First-principles data

Compound	Symmetry	System	Theory	Result
C5NNb8	Cmmm, orthorhombic	-1.5% equibiaxial strain in (010), other strain components zero	PET-OMat-S (machine-learned potential)	strain energy 11.90 meV/atom; mean in-plane stress (negative in compression) -10.54 GPa
ordered Si0.5Sn0.5	F-43m, cubic	-	PBEsol	total energy with respect to the Cm structure -5.97 meV/atom